Simulation summary

With r²SCAN, we obtain for hexagonal AgBe4SbO7 in P63mc a number of electrons in occupied 4d states per Ag atom of 9.9, a silver 4d band centre (filled states only, valence band top at zero) of -1.17 eV, a number of electrons in occupied 5s states per Sb atom of 0.7, an antimony 5s band centre (filled states only, valence band top at zero) of -8.93 eV, a number of electrons in occupied 5p states per Sb atom of 1.1 and an antimony 5p band centre (filled states only, valence band top at zero) of -5.60 eV. Calculations on monoclinic Ba2CuWO6 in C2 with r2SCAN+U yield a number of electrons in occupied 5p states per Ba atom of 5.9, a barium 5p band centre (filled states only, valence band top at zero) of -10.87 eV, a number of electrons in occupied 3d states per Cu atom of 9.2, a copper 3d band centre (filled states only, valence band top at zero) of -3.42 eV, a number of electrons in occupied 5d states per W atom of 3.0 and a tungsten 5d band centre (filled states only, valence band top at zero) of -4.38 eV. Calculations on Y2Ni4Ga3Sn in P-4m2 with r²SCAN yield a number of electrons in occupied 4d states per Y atom of 2.0, a DOS-weighted average of E − E_F over occupied Y 4d states of -2.54 eV, a number of electrons in occupied 3d states per Ni atom of 8.9, a DOS-weighted average of E − E_F over occupied Ni 3d states of -1.95 eV, a number of electrons in occupied 4s states per Ga atom of 1.2 and a DOS-weighted average of E − E_F over occupied Ga 4s states of -6.84 eV. With r²SCAN, we obtain for K2Zn(NH2)4 in P21/c a number of electrons in occupied 3p states per K atom of 6.0, a potassium 3p band centre (filled states only, valence band top at zero) of -12.91 eV, a number of electrons in occupied 3d states per Zn atom of 10, a zinc 3d band centre (filled states only, valence band top at zero) of -4.56 eV, a number of electrons in occupied 2p states per N atom of 4.5 and a nitrogen 2p band centre (filled states only, valence band top at zero) of -3.08 eV. Calculations on tetragonal La2Au4GaSn3 in P-4m2 with r²SCAN yield a number of electrons in occupied 5p states per Sn atom of 2.9 and a DOS-weighted average of E − E_F over occupied Sn 5p states of -3.30 eV. With r²SCAN, we obtain for orthorhombic Sr2CuSi3 in Fmmm a number of electrons in occupied 3d states per Cu atom of 9.8, a DOS-weighted average of E − E_F over occupied Cu 3d states of -3.34 eV, a number of electrons in occupied 3p states per Si atom of 3.5 and a DOS-weighted average of E − E_F over occupied Si 3p states of -2.73 eV. With r²SCAN, we obtain for Heusler Ru2MnGa a number of electrons in occupied 4d states per Ru atom of 7.4, a DOS-weighted average of E − E_F over occupied Ru 4d states of -2.49 eV, a number of electrons in occupied 3d states per Mn atom of 5.5, a DOS-weighted average of E − E_F over occupied Mn 3d states of -2.70 eV, a number of electrons in occupied 4s states per Ga atom of 1.1 and a DOS-weighted average of E − E_F over occupied Ga 4s states of -7.24 eV. With r²SCAN, we obtain for Sr2Cu4AgGe3 in P-4m2 a number of electrons in occupied 4p states per Ge atom of 3.6 and a DOS-weighted average of E − E_F over occupied Ge 4p states of -2.59 eV. With r²SCAN, we obtain for cubic NiAu2Zn in Fm-3m a number of electrons in occupied 3d states per Ni atom of 9.0, a DOS-weighted average of E − E_F over occupied Ni 3d states of -1.08 eV, a number of electrons in occupied 5d states per Au atom of 9.8, a DOS-weighted average of E − E_F over occupied Au 5d states of -4.92 eV, a number of electrons in occupied 3d states per Zn atom of 10 and a DOS-weighted average of E − E_F over occupied Zn 3d states of -7.74 eV. With r²SCAN, we obtain for tetragonal BaAu3Ga in P4/nmm a number of electrons in occupied 5p states per Ba atom of 6.0, a DOS-weighted average of E − E_F over occupied Ba 5p states of -13.80 eV, a number of electrons in occupied 5d states per Au atom of 9.7, a DOS-weighted average of E − E_F over occupied Au 5d states of -4.51 eV, a number of electrons in occupied 4s states per Ga atom of 1.4 and a DOS-weighted average of E − E_F over occupied Ga 4s states of -6.78 eV. Calculations on orthorhombic La2Al3Sn3 in Pmmm with r²SCAN yield a number of electrons in occupied 5s states per Sn atom of 1.4, a DOS-weighted average of E − E_F over occupied Sn 5s states of -7.12 eV, a number of electrons in occupied 5p states per Sn atom of 2.5 and a DOS-weighted average of E − E_F over occupied Sn 5p states of -2.72 eV. With r2SCAN+rVV10, we obtain for K2CeI4Br2 in C2/m a number of electrons in occupied 3p states per K atom of 6.0, a potassium 3p band centre (filled states only, valence band top at zero) of -13.04 eV, a number of electrons in occupied 5d states per Ce atom of 2.1, a number of electrons in occupied 4f states per Ce atom of 1.0, a cerium 4f band centre (filled states only, valence band top at zero) of -0.82 eV and a number of electrons in occupied 5p states per I atom of 5.3. Calculations on rhombohedral Ti4MoC5 in R-3m with r²SCAN yield a number of electrons in occupied 3d states per Ti atom of 2.7, a DOS-weighted average of E − E_F over occupied Ti 3d states of -3.57 eV, a number of electrons in occupied 4d states per Mo atom of 4.9, a number of electrons in occupied 2p states per C atom of 3.3 and a DOS-weighted average of E − E_F over occupied C 2p states of -3.72 eV. Calculations on tetragonal Ba2Sr5Bi3O2 in I4/mmm with r2SCAN+rVV10 yield a number of electrons in occupied 2p states per O atom of 5.4 and a DOS-weighted average of E − E_F over occupied O 2p states of -4.81 eV. Calculations on orthorhombic InGa2N3 in Cmc21 with r²SCAN yield a number of electrons in occupied 4p states per Ga atom of 1.0, a gallium 4p band centre (filled states only, valence band top at zero) of -3.42 eV, a number of electrons in occupied 2p states per N atom of 4.2 and a nitrogen 2p band centre (filled states only, valence band top at zero) of -2.60 eV. With r²SCAN, we obtain for tetragonal SrPt2Al2 in I4/mmm a number of electrons in occupied 5d states per Pt atom of 9.2, a DOS-weighted average of E − E_F over occupied Pt 5d states of -3.77 eV, a number of electrons in occupied 3p states per Al atom of 2.1 and a DOS-weighted average of E − E_F over occupied Al 3p states of -3.84 eV.